DFT results

| crystal | symmetry | theory | result |
|---|---|---|---|
| Li2Pb2CuB4O10 | C2/c | r²SCAN+U | magnetisation 0.051 T |
| Ni12CuZn3 | P4/mmm | r2SCAN | magnetisation 0.40 T; spin polarisation at Fermi level -46 % |
| Ni3Ti(PO4)4 | Pm | r²SCAN+U | magnetisation 0.18 T; spin polarisation at Fermi level 100 % |
| TlNpBr5 | C2/c | r²SCAN+U | magnetisation 0.13 T |
| CrNiPd14 | Amm2 | r2SCAN | magnetisation 0.065 T; spin polarisation at Fermi level -73 % |
| chlorothionite (K2Cu(SO4)Cl2) | - | r²SCAN+U | magnetisation 0.061 T |
| TaW2Se2S4 | P3m1 | r²SCAN+rVV10 | magnetisation 0.053 T; spin polarisation at Fermi level -8 % |
| ScMg2Co | P4mm | r2SCAN | magnetisation 0.087 T; spin polarisation at Fermi level 13 % |
| K2U2HfS6 | C2/m | r²SCAN+rVV10 | magnetisation 0.23 T; spin polarisation at Fermi level 100 % |
| NbCo4Rh | F-43m | r2SCAN | magnetisation 1.14 T; spin polarisation at Fermi level -50 % |
| Ni5Pt7 | C2/m | r2SCAN | magnetisation 0.49 T; spin polarisation at Fermi level -53 % |
| Tl2MnCl5 | Cm | r²SCAN+U+rVV10 | magnetisation 0.21 T |